At the PBEsol+D3(BJ) level, a sheet of SbSeCl (P21/m) (2 layers) shows an electron effective mass of 0.25 m_0.
According to r²SCAN, titanium-site silver in L12 TiPt3 (1 of 8 replaced) has a unit cell dimension a of 3.924 Å, a mean distance between the dopant and its 12 nearest neighbours of 2.832 Å and a relative variation of the volume per atom of 0.265 %.
According to HSE06, palladium-site titanium in B2 PdCu (Pm-3m, cubic) (1 of 16 replaced) has a density of electronic states g(E) within roughly 0.4 eV on either side of the Fermi level of 0.254 states/eV per atom.
According to AM05, ScAl5As5Se (P1, triclinic) has a calculated E_gap of 0.00 eV.
At the r²SCAN level, Ge substituting for Sb in ZrSbSe (C2/m) (1 in 10) shows a density of electronic states g(E) within roughly 0.4 eV on either side of the Fermi level of 0.222 states/eV per atom.
According to PBEsol, MgSbSe2Br (C2/m, monoclinic) has a mean atomic volume of 25.4 Å^3/atom.
At the HSE06 level, the (100) surface of Ni4Au2Sn7 (C2/m, monoclinic) (19.7 Å slab) shows a work function Φ of 4.52 eV.
At the r2SCAN+D3(BJ)-ATM level, the (100) surface of Rb4IrO4 (I4/m, tetragonal) (4.1 Å slab) (remark: not the ground state) shows a conduction band minimum below the vacuum level of 1.14 eV.
At the v2-sregTM level, a neutral germanium antisite on the silicon site (site 1 of 4) in Si8C7Ge (Amm2, orthorhombic) (supercell of 32 atoms) shows a calculated energy gap between occupied and unoccupied states of 0.067 eV.
According to PBEsol, barium-site yttrium in BaCa2Mg (C2/m, monoclinic) (1 of 8 replaced) has a density of electronic states g(E) within roughly 0.4 eV on either side of the Fermi level of 1.133 states/eV per atom.
According to r²SCAN, a (11-20)-oriented film of KZnP (approximately 8 Å thick) has a calculated smallest valence-to-conduction band gap at the same k-point of 1.823 eV.
According to PET-OMat-S (machine-learned potential), MnFe3Ni3 (R3m) has a formation energy from the elements of 0.03 eV/atom.
At the mBEEF level, the (11-20) surface of Sc2SbS (R3m, rhombohedral) (5.6 Å slab) (remark: doubtful: it includes the strain energy of another functional's geometry) shows an E_surf of 0.92 J/m2.
According to r²SCAN, the (101) surface of YCuBi2 (P4/nmm, tetragonal) (8.1 Å slab) has a density of electronic states g(E) within roughly 0.2 eV on either side of the Fermi level of 0.191 states/eV per atom.
According to PBEsol, aluminum-site silicon (site 3 of 3) in GaAl6N7 (Imm2, orthorhombic) (8.33% Si-doped) (remark: doubtful) has a total magnetization of the cell of 0.156 Bohr magnetons and a max. atomic spin moment ms of 0.004 Bohr magnetons.
At the r2SCAN+rVV10 level, Mn2CoS3O3 (Cm, monoclinic) shows a mean atomic volume of 13.4 Å^3/atom.